Calculated properties

Q: What does DFT (r2SCAN) give for interstitial O near the interface of amorphous Al2O3 on amorphous In3GaZn2O8 (2.4 Å into the amorphous In3GaZn2O8 from interface 1, bonded to 2 Ga + 1 O at charge +2, bonded to 2 Ga + 1 Zn at charge -2) (remark: one site in one model; one charge is only metastable; the glass itself may hold the carrier; the defect moves or rebonds away from this site; not converged with the cell's size; the same calculation in HSE06 missed its lab check)?
A: The E(+2/+1) − EV, with EV of amorphous In3GaZn2O8 is -0.36 eV.

Task: estimate the HISS result for Hf-site Zn near the a-HfO2/a-In3GaZn2O8 interface (d = 2.0 Å from interface 1 into a-HfO2, local coordination 8 × O) (remark: one site in one model; a metastable level in HSE06; includes a wider rearrangement of the stack; not converged with the cell's size; the same calculation in HSE06 missed its lab check).
Answer: E(-1/-2) − EV, with EV of amorphous In3GaZn2O8 1.83 eV